Relaxed structures from a DFT study of AlF adsorbed on Al-terminated NiAl(100)

They can include metastable forms and reference structures, such as a clean host or a free molecule. Learned potentials proposed many of the starting structures, and made any amorphous part.

A slab (Al49FNi36), relaxed in rev-vdW-DF2 with the first 48 atoms held:
86
Lattice="10.3862 0 0 -3.9947 9.5872 0 0 0 25" pbc="T T F"
Al 1.997 0.4 6
Al 5.992 1.198 6
Al -0.399 1.997 6
Al 3.595 2.796 6
Al 7.59 3.595 6
Al 1.198 4.394 6
Al 5.193 5.193 6
Al -1.198 5.992 6
Al 2.796 6.791 6
Al 6.791 7.59 6
Al 0.399 8.389 6
Al 4.394 9.188 6
Ni 0 0 7.44
Ni 3.995 0.799 7.44
Ni 7.989 1.598 7.44
Ni 1.598 2.397 7.44
Ni 5.593 3.196 7.44
Ni -0.799 3.995 7.44
Ni 3.196 4.794 7.44
Ni 7.19 5.593 7.44
Ni 0.799 6.392 7.44
Ni 4.794 7.19 7.44
Ni -1.598 7.989 7.44
Ni 2.397 8.788 7.44
Al 1.997 0.4 8.881
Al 5.992 1.198 8.881
Al -0.399 1.997 8.881
Al 3.595 2.796 8.881
Al 7.59 3.595 8.881
Al 1.198 4.394 8.881
Al 5.193 5.193 8.881
Al -1.198 5.992 8.881
Al 2.796 6.791 8.881
Al 6.791 7.59 8.881
Al 0.399 8.389 8.881
Al 4.394 9.188 8.881
Ni 0 0 10.321
Ni 3.995 0.799 10.321
Ni 7.989 1.598 10.321
Ni 1.598 2.397 10.321
Ni 5.593 3.196 10.321
Ni -0.799 3.995 10.321
Ni 3.196 4.794 10.321
Ni 7.19 5.593 10.321
Ni 0.799 6.392 10.321
Ni 4.794 7.19 10.321
Ni -1.598 7.989 10.321
Ni 2.397 8.788 10.321
Al 2.015 0.372 11.765
Al 6.017 1.2 11.796
Al -0.432 2.003 11.766
Al 3.627 2.791 11.766
Al 7.565 3.593 11.796
Al 1.181 4.422 11.766
Al 5.189 5.175 11.765
Al -1.206 6.016 11.796
Al 2.781 6.781 11.766
Al 6.806 7.6 11.766
Al 0.407 8.365 11.796
Al 4.398 9.206 11.766
Ni 1.598 2.397 13.027
Ni 0.021 0.031 13.193
Ni 3.996 0.798 13.213
Ni -0.8 3.995 13.214
Ni 3.175 4.762 13.192
Ni 7.128 5.634 13.23
Ni 4.794 7.19 13.185
Ni 2.459 8.747 13.231
Ni 8.037 1.626 13.356
Ni 5.545 3.167 13.355
Ni 0.791 6.337 13.356
Ni -1.59 8.044 13.355
Al 5.995 1.145 14.623
Al 7.587 3.648 14.622
Al 5.144 5.208 14.609
Al -1.249 5.974 14.623
Al 2.829 6.752 14.609
Al 6.759 7.629 14.609
Al 0.45 8.407 14.623
Al 4.443 9.173 14.609
Al 1.986 0.478 14.708
Al -0.322 2.017 14.708
Al 3.518 2.777 14.708
Al 1.211 4.315 14.708
Al 1.598 2.397 16.531
F 1.6 2.396 18.205

A slab (Al49FNi36), relaxed in rev-vdW-DF2 with the first 48 atoms held:
86
Lattice="10.3862 0 0 -3.9947 9.5872 0 0 0 25" pbc="T T F"
Al 1.997 0.4 6
Al 5.992 1.198 6
Al -0.399 1.997 6
Al 3.595 2.796 6
Al 7.59 3.595 6
Al 1.198 4.394 6
Al 5.193 5.193 6
Al -1.198 5.992 6
Al 2.796 6.791 6
Al 6.791 7.59 6
Al 0.399 8.389 6
Al 4.394 9.188 6
Ni 0 0 7.44
Ni 3.995 0.799 7.44
Ni 7.989 1.598 7.44
Ni 1.598 2.397 7.44
Ni 5.593 3.196 7.44
Ni -0.799 3.995 7.44
Ni 3.196 4.794 7.44
Ni 7.19 5.593 7.44
Ni 0.799 6.392 7.44
Ni 4.794 7.19 7.44
Ni -1.598 7.989 7.44
Ni 2.397 8.788 7.44
Al 1.997 0.4 8.881
Al 5.992 1.198 8.881
Al -0.399 1.997 8.881
Al 3.595 2.796 8.881
Al 7.59 3.595 8.881
Al 1.198 4.394 8.881
Al 5.193 5.193 8.881
Al -1.198 5.992 8.881
Al 2.796 6.791 8.881
Al 6.791 7.59 8.881
Al 0.399 8.389 8.881
Al 4.394 9.188 8.881
Ni 0 0 10.321
Ni 3.995 0.799 10.321
Ni 7.989 1.598 10.321
Ni 1.598 2.397 10.321
Ni 5.593 3.196 10.321
Ni -0.799 3.995 10.321
Ni 3.196 4.794 10.321
Ni 7.19 5.593 10.321
Ni 0.799 6.392 10.321
Ni 4.794 7.19 10.321
Ni -1.598 7.989 10.321
Ni 2.397 8.788 10.321
Al 6.788 7.584 11.749
Al 2.009 0.419 11.764
Al 5.99 1.183 11.772
Al -0.391 2.009 11.76
Al 3.593 2.79 11.79
Al 7.597 3.59 11.769
Al 1.187 4.395 11.765
Al 5.188 5.187 11.76
Al -1.187 5.997 11.769
Al 2.787 6.792 11.784
Al 0.402 8.396 11.781
Al 4.384 9.181 11.752
Ni 8.013 1.569 13.195
Ni 5.592 3.192 13.219
Ni 3.165 4.786 13.241
Ni 7.207 5.592 13.203
Ni 4.79 7.181 13.202
Ni -1.637 8.03 13.212
Ni 6.394 9.579 13.174
Ni 4.008 0.809 13.308
Ni 1.601 2.421 13.268
Ni -0.812 4.003 13.3
Ni 0.814 6.387 13.275
Ni 2.402 8.771 13.292
Al 1.967 0.417 14.606
Al 6.04 1.206 14.614
Al -0.41 1.952 14.59
Al 7.581 3.572 14.618
Al 1.128 4.386 14.629
Al 5.257 5.205 14.6
Al -1.233 6.045 14.595
Al 6.768 7.597 14.597
Al 0.371 8.373 14.613
Al 4.428 9.181 14.606
Al 3.646 2.783 14.717
Al 2.847 6.821 14.714
F 1.368 4.434 16.446
Al 3.257 4.8 16.389
